Calculated properties

- SnTaK₂O₆ [Fm3̄m, cubic], neutral native O interstitial (Oᵢ), calculated in a cell of 30 atoms: DFT-HSE06 (remark: doubtful: the average over energy may be far from the value at the Fermi level itself, and can even change the other way) N(E) within ~0.4 eV of EF 0.412 states/eV per atom
- Ir₄ZrMg₃ [P4/mmm, tetragonal], neutral Zr on the Mg site (Zr_Mg) (site 1 of 3), calculated in a cell of 32 atoms: DFT-PBEsol N(E) within ~0.4 eV of EF 0.348 states/eV per atom
- Y12In3Al [P4/mmm]: DFT-r2SCAN N(E) within ~0.4 eV of EF 1.177 states/eV per atom
- Ag₃AuY₄ [P4/mmm, tetragonal], neutral native Au interstitial (Auᵢ), calculated in a cell of 32 atoms: DFT-PBEsol N(E) within ~0.4 eV of EF 0.703 states/eV per atom